Within GGA-PBEsol, Ta at the coincidence-site interface formed by Cu(111) and 3C-SiC(-1-1-1) with C termination (one solute atom per 0.72 nm², matched at 13:9 surface cells, rotated by 13.9°, SiC strained by -1.4% and -1.4%) (remark: the same calculation in r2SCAN missed its lab check; an idealized interface, with no sites tried inside the SiC; includes a transfer of charge that parted faces wouldn't have) is found to have a free-surface minus interface segregation energy per solute atom (Rice-Wang, negative = embrittling), with the solute on the SiC fracture surface of -1.38 eV.
Cu_Si at the CSL interface between B20-type CoSi(001) and WC-type TaN(0001) with Ta termination of the TaN (one solute atom per 1.54 nm², matched at 8:21 surface cells, rotated by 0°, TaN strained by -0.5% and -1.5%) was studied in r²SCAN (remark: this method missed its lab check; an idealized interface, with no sites tried inside the TaN; r2SCAN probably overstates its magnetism; the host has moments that may be an artifact; the interface was relaxed in a higher electronic state; the conductor would break within itself first), where its free-surface minus interface segregation energy per solute atom (Rice-Wang, negative = embrittling), with the solute on the TaN fracture surface equals 1.30 eV and its ΔW_sep/A, solute on the TaN fracture surface equals 0.14 J m⁻².
H in an interstitial position at the (113) twin GB of C54 TiSi2 (one solute atom per 0.72 nm², with a the shortest axis and c the longest) was studied in r²SCAN (remark: not checked against measurements; the fracture surfaces are metastable; the host has moments that may be an artifact), where its Rice-Wang change in work of separation per solute atom, solute at its most stable site on either fracture surface (negative if embrittling) equals -1.03 eV, its solute-induced change in work of separation, with the solute at its most stable site on either fracture surface equals -0.23 J m⁻² and its fracture-surface segregation energy, lowest over the sites of both surfaces, relative to interstitial solute in bulk TiSi2 (negative = attractive) equals -1.63 eV.
TaN (WC prototype), (10-12) twin boundary, F interstitial (one solute atom per 0.69 nm²) was studied in RPBE (remark: not checked against measurements), where its Rice-Wang embrittlement energy per solute atom, signed negative for embrittlers and positive for cohesion enhancers, solute not redistributed after cleavage equals -2.33 eV.
Within GGA-PBEsol, Hf in hcp Ru at the symmetric tilt grain boundary with boundary plane (10-12) and rotation axis [1-210] (one solute atom per 0.69 nm²) (remark: only its sign in r2SCAN was checked against measurements) is found to have a Rice-Wang change in work of separation per solute atom, solute at its most stable site on either fracture surface (negative if embrittling) of -0.31 eV.
Hf segregated at the Σ3 (112)[1-10] symmetric tilt grain boundary in fcc Cu (one solute atom per 0.63 nm²) was studied in GGA-PBEsol (remark: only its sign in r2SCAN was checked against measurements), where its Rice-Wang change in work of separation per solute atom, solute at its most stable site on either fracture surface (negative if embrittling) equals 0.29 eV.
Ge at the coincidence interface of Mo(110) with β-Si3N4(0001) (one solute atom per 1.05 nm², matched at 15:2 surface cells, rotated by 19.5°, Si3N4 strained by 3.6% and 1.5%) was studied in r²SCAN (remark: this method missed its lab check; an idealized interface, with no sites tried inside the Si3N4; the fracture surfaces are metastable), where its Rice-Wang change in cleavage work per impurity atom (negative when embrittling), impurity left on the Mo side of the cleaved interface equals -0.81 eV and its ΔW_sep (solute on the Mo fracture surface) equals -0.12 J m⁻².
Within r²SCAN, Re at the Σ9 (114)[1-10] symmetric tilt grain boundary in bcc W (one solute atom per 0.85 nm²) (remark: only its sign was checked against measurements) is found to have a Rice-Wang change in work of separation per solute atom, solute at its most stable site on either fracture surface (negative if embrittling) of 0.34 eV and a solute-induced change in work of separation, with the solute at its most stable site on either fracture surface of 0.06 J m⁻².
Within RPBE, Cr solute atom at a CSL interface of Cu(111) and Ru(0001) (one solute atom per 0.72 nm², matched at 13:12 surface cells, rotated by 16.1°, Ru strained by -2.7% and -2.7%) (remark: the same calculation in r2SCAN missed its lab check; an idealized interface, with no sites tried inside the Ru; the conductor would break within itself first) is found to have a Rice-Wang change in cleavage work per impurity atom (negative when embrittling), impurity left on the Ru side of the cleaved interface of 0.51 eV.
Within r²SCAN, Ru replacing Co at the Σ3 (112)[1-10] symmetrical tilt grain boundary in C1 CoSi2 (one solute atom per 1.04 nm²) (remark: not checked against measurements; the fracture surfaces are metastable) is found to have a Rice-Wang change in work of separation per solute atom, solute at its most stable site on either fracture surface (negative if embrittling) of -0.06 eV, a solute-induced change in work of separation, with the solute at its most stable site on either fracture surface of -0.01 J m⁻² and a segregation energy at the free surface for the solute in its preferred site on either fracture surface, zero at a substitutional site in bulk CoSi2 (negative = segregates) of -1.08 eV.
Within GGA-PBEsol, Ta at the coincidence interface of Cu(111) with O-terminated α-quartz SiO2(0001) (one solute atom per 0.66 nm², matched at 4:1 surface cells, rotated by 0°, SiO2 strained by 2.8% and 2.8%) (remark: the same calculation in r2SCAN missed its lab check; an idealized interface, with no sites tried inside the SiO2; may depend strongly on the coverage; the conductor would break within itself first; the bare oxygen-rich face may have a lower form) is found to have a Rice-Wang change in cleavage work per impurity atom (negative when embrittling), impurity left on the Cu side of the cleaved interface of 1.98 eV.
Within r²SCAN, Pt-doped Σ19 (116)[1-10] symmetric tilt grain boundary in bcc Mo (one solute atom per 0.61 nm²) (remark: only its sign was checked against measurements) is found to have a Rice-Wang change in work of separation per solute atom, solute at its most stable site on either fracture surface (negative if embrittling) of -0.43 eV and a solute-induced change in work of separation, with the solute at its most stable site on either fracture surface of -0.11 J m⁻².